Computed values

When the gas-phase dissociative electron attachment e⁻ + TaF4(OH) → TaF3(OH) + F⁻ is calculated with r2SCAN-D4//ωB97X-D3(BJ) (remark: not checked against measurements), the reaction threshold energy from thermochemistry at 0 K is 2.83 eV.

We ran transition-state theory on r2SCAN-D4//PBE0-D3(BJ) on the gas-phase reaction Sn(NEtMe)4 → Sn(NHMe)(NEtMe)3 + C2H4 (remark: not checked against measurements) and found that its log10 of the first-order rate coefficient at the high-pressure limit, in s⁻¹, at 200 °C is -13.9, its log10 of the first-order rate coefficient at the high-pressure limit, in s⁻¹, at 300 °C is -9.2 and its log10 of the first-order rate coefficient at the high-pressure limit, in s⁻¹, at 400 °C is -5.8.

When the reaction Ga-O + H2O → Ga-OH + H-O of one molecule with one Ga-O bond in amorphous Ga2O3 (at one 1.89 Å bond picked for a low transition state, with the attacked Ga bonded to 5 O, and the leaving O to 3 Ga at angles of 103° and 118° to the bond) is calculated with r2SCAN+rVV10 (remark: barely checked against measurements; a learned potential made the glass; other bonds change too; probably about 0.2 eV too low, to judge by coupled cluster on molecules; the search is unsure in glasses with a metal; next to no barrier is left with zero-point energy), the ETS − E(lowest state of the molecule beside the bond) is 0.00 eV.

When gaseous Mn(EtCp)2 (name: bis(ethylcyclopentadienyl)manganese) is calculated with binary-encounter-Bethe (BEB) theory on Hartree-Fock orbitals with an ωB97M-V threshold (remark: not checked against measurements; its ionization threshold is unsure; Hartree-Fock's electronic state may differ from DFT's; a ground state's spin is unsure), the total EI cross section (8 eV) is 0.672 Å², the total EI cross section (10 eV) is 1.80 Å², the total EI cross section (12 eV) is 3.34 Å², the total EI cross section (15 eV) is 6.26 Å², the total EI cross section (20 eV) is 13.3 Å² and the total EI cross section (30 eV) is 24.2 Å².

When a free-standing 2.95 nm thick (110) film of RuAl in Pm-3m (14 atomic layers, with 7.9 H atoms/nm² adsorbed in an ordered layer on the top face) is calculated with PBEsol on rescaled r2SCAN geometries (remark: not checked against measurements), the hydrogen adsorption energy ΔE_ads per adatom (referenced to ½ H₂, negative if favorable, without zero-point correction) is -0.92 eV.

When Si(100)-(2×1) with one OH and one H on each dimer (OH all on the same side of the row) and adsorbed Co(CO)₃(NO) (coverage 0.85 per nm², reacted: CoC3HNO4 (with H from the surface, on Si)) is calculated with r2SCAN+rVV10 (remark: not checked against measurements; other products may be lower), the reactive adsorption energy from the gas (negative if exothermic) is -1.89 eV.

We ran HSE06-D3(BJ)//r2SCAN+rVV10 on a full inhibitor layer of aniline (bound by aniline + Cl* → C6H6N* + HCl) on α-cristobalite SiO2(101) with 4.9 Cl per nm² (1.63 nm² cell, 4.9 molecules per nm²) (remark: r2SCAN+rVV10 missed its lab check on layers' densities and losses; this layer may not form) and found that its average reaction energy per molecule is -0.09 eV and its reaction energy for reinstating the most weakly bound molecule in the layer is -0.16 eV.

We ran HSE06 ΔSCF on r2SCAN+rVV10 geometries on an S atom (bonded to H and C, and to Hf of the surface; donating an H bond to O) of intact adsorbed EtSH on hydroxylated monoclinic HfO2(-111), with 2.3 terminal OH and 2.3 bridging OH per nm² (coverage 0.76 per nm²) (remark: its lab check passed, but had no case like this) and found that its S 2p3/2 core-level binding energy (CLBE, from the surface's pre-adsorption vacuum level, aligned to one measured peak) is 168.24 eV.

When the reaction BuSH → SBu* + H* (by S-H scission, with the H going to the surface's O; BuSH = butanethiol) on Mo(110), with half a layer of O in threefold hollows (2×1) (1.12 nm² cell, gas at 10 Pa) is calculated with transition-state theory on optB88-vdW//r2SCAN+rVV10 (remark: r2SCAN+rVV10 missed its lab check on sticking probabilities), the base-10 logarithm of the unimolecular rate constant from the adsorbed state in s⁻¹ at 250 °C is 10.4.

We ran r2SCAN+rVV10 on a short-circuited VN(001)/PbTiO₃(001)/VN(001) heterostructure with PbTiO₃ in the tetragonal P4mm phase (17 cation planes thick, ending in PbO, rock-salt VN strained to fit the film, abrupt single-domain model, planes counted from the interface that the polarization points away from) (remark: not checked against measurements; the electrode is strained by up to 5.3%) and found that its layer-projected DOS at the Fermi energy, cation layer 1 is 0.083 per eV per cation, its layer-projected DOS at the Fermi energy, cation layer 2 is 0.25 per eV per cation, its layer-projected DOS at the Fermi energy, cation layer 3 is 0.0072 per eV per cation, its layer-projected DOS at the Fermi energy, cation layer 4 is 0.27 per eV per cation, its layer-projected DOS at the Fermi energy, cation layer 5 is 0.0023 per eV per cation and its layer-projected DOS at the Fermi energy, cation layer 6 is 0.18 per eV per cation.

We ran dielectric-dependent r2SCAN hybrid on r2SCAN geometries on the Si vacancy at the Si core of the basal 90° Shockley partial in SiC in P63mc (4H polytype, Burgers vector 1/3⟨1-100⟩, line along ⟨11-20⟩, glide plane (0001), core structure: glide set, with the double-period reconstruction, one defect per 12.3 Å of line) (remark: the same calculation in r2SCAN missed its lab check in Si; a neighbour fills the vacancy at the core or in the bulk) and found that its dislocation binding energy of the defect with charge +1, positive if attractive is 3.54 eV.

When the etch reaction 1/2 In2O3(s) + 3 CH3OH(g) → In(OCH3)3(g) + 1.5 H2O(g) of In₂O₃ (bulk) in Ia-3 is calculated with rev-vdW-DF2//r2SCAN+rVV10 (remark: only r2SCAN+rVV10 has a lab check's verdict), the overall ΔE per removed atom is 2.35 eV.